* strontium cadmium iodide (Sr₂Cd₂I) (P6₃/mmc): phonons alone in PBEsol, at 300 K electron λ_mfp(300 K) 7.3 nm
* CaSb2O6 (P321): GW (G0W0@r²SCAN) calculated bandgap energy 4.46 eV [measured: CaSb2O6 (layered structure, P-31m): band gap 3.6 eV]